With GFN1-xTB (tight binding), we obtain for Sn2GeSi2 in Imm2 (+2.4% uniaxial strain along [100]) a strain energy per atom of 3.173 meV atom⁻¹ and a σ_uniaxial (tensile > 0) of 1.537 GPa. With SevenNet-l3i5 (machine-learned potential), we obtain for Cu2CdSnO4 in P-3m1 (-3% uniaxial strain along [1-100], other dimensions held) a strain energy per atom of 5.308 meV atom⁻¹ and a σ_uniaxial (tensile > 0) of -3.801 GPa. Calculations on cubic tetranickel nitride (Ni4N) in P-43m (-1% biaxial strain in the (001) plane) with PET-OMAD-S (machine-learned potential) yield a strain energy per atom of 0.417 meV atom⁻¹ and an average in-plane stress (tensile positive) of -0.573 GPa. Calculations on Cs4H4Se3SO16 in P1 (+6.75% shear strain between [100] and [010]) with MACE-MPA-0 (machine-learned potential) yield a strain energy per atom of 1.250 meV atom⁻¹ and a shearing stress (τ) of 0.330 GPa. With PBE+D3(BJ), we obtain for monoclinic Hf3ZrSe8 in P2/m (+1.5% biaxial strain in the (100) plane, other dimensions held) a strain energy per atom of 4.522 meV atom⁻¹ and an average in-plane stress (tensile positive) of 2.009 GPa. With MACE-MPA-0 (machine-learned potential), we obtain for a two-dimensional crystal of HfVS4 (+1.6% uniaxial strain in its plane, at right angles to a shortest lattice vector) a strain energy per atom of 1.767 meV atom⁻¹ and a 2D uniaxial stress σ (positive in tension) of 1.008 N/m. With SevenNet-l3i5 (machine-learned potential), we obtain for hexagonal Hf3P2S3 in P-62m (+3.6% uniaxial strain along [11-20]) a strain energy per atom of 12.06 meV atom⁻¹ and a σ_uniaxial (tensile > 0) of 5.503 GPa. With SevenNet-0 (machine-learned potential), we obtain for orthorhombic AuCuSn2 in Pmma (+3% uniaxial strain along [010], other dimensions held) a strain energy per atom of 4.584 meV atom⁻¹ and a σ_uniaxial (tensile > 0) of 2.183 GPa. With CHGNet 0.3.0 (machine-learned potential), we obtain for orthorhombic FeCo3 in Pmm2 (-1% biaxial strain in the (001) plane) a strain energy per atom of 1.012 meV atom⁻¹ and an average in-plane stress (tensile positive) of -1.294 GPa. Calculations on trigonal MgZn3O4 in P3m1 (+2.4% biaxial strain in the (11-20) plane) with DFT-PBEsol yield a strain energy per atom of 8.017 meV atom⁻¹ and an average in-plane stress (tensile positive) of 4.647 GPa. With CHGNet 0.3.0 (machine-learned potential), we obtain for tetragonal Tl5Bi3 in I4/mcm (+1.5% uniaxial strain along [100]) a strain energy per atom of 0.146 meV atom⁻¹ and a σ_uniaxial (tensile > 0) of 0.087 GPa. Calculations on a two-dimensional crystal of Hf2Zr3S10 (-1.2% biaxial strain in its plane) with PET-MAD-S 1.6 (machine-learned potential) yield a strain energy per atom of 3.142 meV atom⁻¹ and a mean normal membrane stress (tension positive) of -1.096 N/m. With DFT-PBEsol, we obtain for TaNbP2 in Cm (+1.6% biaxial strain in the (010) plane, other dimensions held) a strain energy per atom of 10.98 meV atom⁻¹ and an average in-plane stress (tensile positive) of 6.989 GPa. With PET-OMAD-S (machine-learned potential), we obtain for monoclinic Hf3Zr3N4 in C2/m (-1.5% uniaxial strain along [001]) a strain energy per atom of 2.654 meV atom⁻¹ and a σ_uniaxial (tensile > 0) of -4.131 GPa. With PW91, we obtain for wurtzite GaAs in P63mc (-0.75% uniaxial strain along [0001]) a strain energy per atom of 0.603 meV atom⁻¹ and a σ_uniaxial (tensile > 0) of -1.019 GPa. With DFT-PBEsol, we obtain for α-germanium(IV) nitride (-2.4% biaxial strain in the (0001) plane, other dimensions held) a strain energy per atom of 19.29 meV atom⁻¹ and an average in-plane stress (tensile positive) of -10.69 GPa.